r2SCAN on HSE06 geometries predicts that F on O's site next to Nb on Hf's site in monoclinic HfO2 (P21/c) (charge 0, spin 1, on the O site with 3 Hf at a mean 2.08 Å, about C1 symmetry, nucleus: O with 3 Hf at 2.12 to 2.24 Å and 1 Nb at 2.21 Å, 2.21 Å from the atom with the most spin) (remark: in a test radical the isotropic part was over 25% off the all-electron value) has a ¹⁷O A_iso of -2.56 MHz and a uniaxial hyperfine constant b of the oxygen-17 nucleus (A∥ = a + 2b) of -2.29 MHz.